Calculated properties

Crystal; Space group; Theory; Result
BiPt₂Zr₂; #127; DFT-r2SCAN; "mean Bader basin volume (Zr) 13.9 Å³; mean Bader basin volume (Pt) 24.1 Å³; mean Bader basin volume (Bi) 26.3 Å³"
Sb₂SnZr₅; #140; DFT-r2SCAN; "mean Bader basin volume (Zr) 18.0 Å³; mean Bader basin volume (Sn) 26.7 Å³; mean Bader basin volume (Sb) 30.9 Å³"
As₂CrHf₆; #189; DFT-r2SCAN; "mean Bader basin volume (Hf) 17.2 Å³; mean Bader basin volume (Cr) 20.0 Å³; mean Bader basin volume (As) 24.5 Å³"
Al₂LaZn; #62; DFT-r2SCAN; "mean Bader basin volume (La) 24.5 Å³; mean Bader basin volume (Zn) 24.8 Å³; mean Bader basin volume (Al) 19.9 Å³"
Br₄I₂K₂Re; #12; r²SCAN+rVV10; "mean Bader basin volume (K) 22.9 Å³; mean Bader basin volume (Re) 15.7 Å³; mean Bader basin volume (I) 45.4 Å³; mean Bader basin volume (Br) 36.9 Å³"
C₁₄H₁₄O₂S₂; #15; r²SCAN+rVV10; "mean Bader basin volume (C) 9.7 Å³; mean Bader basin volume (H) 6.5 Å³; mean Bader basin volume (O) 14.2 Å³; mean Bader basin volume (S) 25.0 Å³"
Cl₄KRu; #2; r²SCAN+rVV10; "mean Bader basin volume (K) 21.4 Å³; mean Bader basin volume (Ru) 13.3 Å³; mean Bader basin volume (Cl) 27.7 Å³"
Li2CdSiS4; Pmn21; DFT-r2SCAN; "mean Bader basin volume (Li) 3.6 Å³; mean Bader basin volume (Cd) 20.2 Å³; mean Bader basin volume (Si) 5.7 Å³; mean Bader basin volume (S) 33.0 Å³"
Ag₂F₈NiSn; #10; r²SCAN+U; "mean Bader basin volume (Ag) 19.6 Å³; mean Bader basin volume (Ni) 9.6 Å³; mean Bader basin volume (Sn) 9.5 Å³; mean Bader basin volume (F) 15.1 Å³"
Co₂CrF₈Na; #65; r²SCAN+U; "mean Bader basin volume (Na) 7.5 Å³; mean Bader basin volume (Co) 9.5 Å³; mean Bader basin volume (Cr) 7.5 Å³; mean Bader basin volume (F) 13.6 Å³"
Ce₅P₄S; #71; DFT-r2SCAN; "mean Bader basin volume (Ce) 21.3 Å³; mean Bader basin volume (P) 31.0 Å³; mean Bader basin volume (S) 28.7 Å³"
Li2YUF8; I-4; r²SCAN+U; "mean Bader basin volume (Li) 3.1 Å³; mean Bader basin volume (Y) 11.7 Å³; mean Bader basin volume (U) 18.4 Å³; mean Bader basin volume (F) 14.7 Å³"
AgLiTe₄Y₂; #10; r²SCAN+rVV10; "mean Bader basin volume (Li) 4.3 Å³; mean Bader basin volume (Ag) 20.8 Å³; mean Bader basin volume (Y) 16.4 Å³; mean Bader basin volume (Te) 42.8 Å³"
BiRh₂Te₂; #194; r²SCAN+rVV10; "mean Bader basin volume (Bi) 21.8 Å³; mean Bader basin volume (Rh) 18.3 Å³; mean Bader basin volume (Te) 28.1 Å³"
α-NaFeO2; R-3m; r²SCAN+U; "mean Bader basin volume (Na) 7.6 Å³; mean Bader basin volume (Fe) 7.7 Å³; mean Bader basin volume (O) 13.6 Å³"
AuPdPt₃; #12; DFT-r2SCAN; "mean Bader basin volume (Pd) 14.2 Å³; mean Bader basin volume (Pt) 16.1 Å³; mean Bader basin volume (Au) 16.2 Å³"
BPtRh₃; #12; DFT-r2SCAN; "mean Bader basin volume (Rh) 14.3 Å³; mean Bader basin volume (Pt) 16.3 Å³; mean Bader basin volume (B) 5.7 Å³"
PdTaTi₂; #123; DFT-r2SCAN; "mean Bader basin volume (Ti) 11.1 Å³; mean Bader basin volume (Ta) 21.9 Å³; mean Bader basin volume (Pd) 21.5 Å³"
Ca₂Cu₇Ga₃; #10; DFT-r2SCAN; "mean Bader basin volume (Ca) 13.3 Å³; mean Bader basin volume (Cu) 15.3 Å³; mean Bader basin volume (Ga) 17.6 Å³"
Eu(BF4)Cl; Pmn21; DFT-r2SCAN; "mean Bader basin volume (Eu) 18.6 Å³; mean Bader basin volume (B) 1.0 Å³; mean Bader basin volume (Cl) 26.8 Å³; mean Bader basin volume (F) 13.4 Å³"
AgGa₁₁In; #12; DFT-r2SCAN; "mean Bader basin volume (Ag) 18.6 Å³; mean Bader basin volume (In) 26.7 Å³; mean Bader basin volume (Ga) 18.9 Å³"
GaGeSc; #63; DFT-r2SCAN; "mean Bader basin volume (Sc) 11.4 Å³; mean Bader basin volume (Ga) 20.0 Å³; mean Bader basin volume (Ge) 23.2 Å³"
BaCu₅P₂Pd; #123; DFT-r2SCAN; "mean Bader basin volume (Ba) 26.2 Å³; mean Bader basin volume (Pd) 17.4 Å³; mean Bader basin volume (Cu) 12.4 Å³; mean Bader basin volume (P) 21.9 Å³"
TiAu6Al2; Fmmm; DFT-r2SCAN; "mean Bader basin volume (Ti) 9.7 Å³; mean Bader basin volume (Au) 20.9 Å³; mean Bader basin volume (Al) 6.9 Å³"
C₈H₈Br₂N₂OSTe; #2; r²SCAN+rVV10; "mean Bader basin volume (C) 9.6 Å³; mean Bader basin volume (H) 6.2 Å³; mean Bader basin volume (O) 17.6 Å³; mean Bader basin volume (N) 15.1 Å³; mean Bader basin volume (Te) 29.1 Å³; mean Bader basin volume (S) 16.8 Å³"
Co4Sb3As; Pmm2; DFT-r2SCAN; "mean Bader basin volume (Co) 12.1 Å³; mean Bader basin volume (Sb) 20.3 Å³; mean Bader basin volume (As) 18.3 Å³"
Ag9In2Ga; P4/mmm; DFT-r2SCAN; "mean Bader basin volume (Ag) 18.0 Å³; mean Bader basin volume (In) 18.3 Å³; mean Bader basin volume (Ga) 15.8 Å³"
CaCdCl₆Rb₂; #225; r²SCAN+rVV10; "mean Bader basin volume (Rb) 30.6 Å³; mean Bader basin volume (Ca) 12.4 Å³; mean Bader basin volume (Cd) 15.0 Å³; mean Bader basin volume (Cl) 33.5 Å³"
N₃YZr₂; #164; DFT-r2SCAN; "mean Bader basin volume (Y) 12.7 Å³; mean Bader basin volume (Zr) 11.6 Å³; mean Bader basin volume (N) 13.6 Å³"
Ga₂MgZn₁₀; #69; DFT-r2SCAN; "mean Bader basin volume (Mg) 7.5 Å³; mean Bader basin volume (Zn) 16.1 Å³; mean Bader basin volume (Ga) 17.2 Å³"
GaKTe₃; #1; r²SCAN+rVV10; "mean Bader basin volume (K) 25.0 Å³; mean Bader basin volume (Ga) 17.2 Å³; mean Bader basin volume (Te) 47.6 Å³"
chromium monogermanide; #38; DFT-r2SCAN; "mean Bader basin volume (Cr) 11.5 Å³; mean Bader basin volume (Ge) 20.9 Å³"